Crystal & Case & Method & Remark & Result \\
\hline
SiO₂ on Si(001), model 4 & Si dangling bond (backed by three Si, a model of the Pb1 centre) near the interface, distance from interface 2 into the Si: 0.8 Å & HSE & one site in one model; this method failed its lab check & unrelaxed charge transition level (0 → -1, initial-state geometry) with respect to the valence band top of Si 1.33 eV; relaxation energy after the vertical transition from charge 0 to -1 0.30 eV; unrelaxed charge transition level (-1 → 0, initial-state geometry) with respect to the valence band top of Si 0.59 eV; relaxation energy after the vertical transition from charge -1 to 0 0.44 eV; total mass-weighted displacement, 0/-1 3.1 amu^½ Å \\
three-coordinated Si dangling-bond site (all three neighbours Si) near the interface of HfO₂/SiO₂ on a Si(001) substrate & distance from interface 1 0.6 Å, within Si, upper (001) face adjoining SiO₂ & HSE & one site in one model; one charge is only metastable; this method failed its lab check & unrelaxed charge transition level (+1 → 0, initial-state geometry) with respect to the valence band top of Si 0.32 eV; relaxation energy after the vertical transition from charge +1 to 0 0.33 eV; total mass-weighted displacement, +1/0 3.3 amu^½ Å \\
Si dangling bond with two Si and one O back bonds near the Si(001)/HfO₂ interface & distance from interface 1 0.5 Å, within Si, upper (001) face adjoining HfO₂ & HSE & one site in one model; this method failed its lab check; includes rebonding & unrelaxed charge transition level (0 → -1, initial-state geometry) with respect to the valence band top of Si 1.49 eV; relaxation energy after the vertical transition from charge 0 to -1 0.46 eV; unrelaxed charge transition level (-1 → 0, initial-state geometry) with respect to the valence band top of Si 0.47 eV; relaxation energy after the vertical transition from charge -1 to 0 0.56 eV; total mass-weighted displacement, 0/-1 5.5 amu^½ Å \\
H_i near the interfaces of the Hf₀.₅Zr₀.₅O₂/SiO₂/Si(001) stack & 6.5 Å from interface 1 into the Si, upper Si(001)–SiO₂ interface, q = +1: bonded to 2 Si, q = -1: bonded to 1 Si & HSE & one site in one model; a metastable level; its depth differs with its charge; this method missed its lab check; includes rebonding & unrelaxed charge transition level (+1 → 0, initial-state geometry) with respect to the valence band top of Si 1.12 eV; relaxation energy after the vertical transition from charge +1 to 0 0.22 eV; unrelaxed charge transition level (0 → +1, initial-state geometry) with respect to the valence band top of Si 0.81 eV; relaxation energy after the vertical transition from charge 0 to +1 0.10 eV; total mass-weighted displacement, +1/0 5.4 amu^½ Å \\
near-interface Si vacancy in Si₄O₅N₂/Si(001) & site with 4 bonded Si neighbours, 8.9 Å into Si from interface 2 & HSE & one site in one model; a nearby site is lower; a lower state of another sort isn't counted; the defect moves or rebonds away from this site; this method missed its lab check; includes rebonding & unrelaxed charge transition level (-1 → -2, initial-state geometry) with respect to the valence band top of Si 1.25 eV; relaxation energy after the vertical transition from charge -1 to -2 0.28 eV; unrelaxed charge transition level (-2 → -1, initial-state geometry) with respect to the valence band top of Si 0.76 eV; relaxation energy after the vertical transition from charge -2 to -1 0.21 eV; total mass-weighted displacement, -1/-2 7.9 amu^½ Å \\
Si2=N• dangling bond near the Si₂N₂O/Si(001) interface & within non-crystalline Si₂N₂O, 4.6 Å from interface no. 1 & HSE & one site in one model; one charge is only metastable; this method missed its lab check & unrelaxed charge transition level (0 → -1, initial-state geometry) with respect to the valence band top of Si 0.73 eV; relaxation energy after the vertical transition from charge 0 to -1 1.03 eV; total mass-weighted displacement, 0/-1 1.4 amu^½ Å \\
interstitial H in the Si₃N₄/Si(001) interface region & 0.5 Å on the Si side of interface 1, coordinated by 1 N at charge +1 and by 1 Si at charge -1 & HSE & one site in one model; one charge is only metastable; the H stays a proton, with its electrons on the stack's own atoms; its depth differs with its charge; this method missed its lab check; includes rebonding & unrelaxed charge transition level (0 → +1, initial-state geometry) with respect to the valence band top of Si 0.21 eV; relaxation energy after the vertical transition from charge 0 to +1 0.98 eV; total mass-weighted displacement, +1/0 8.5 amu^½ Å \\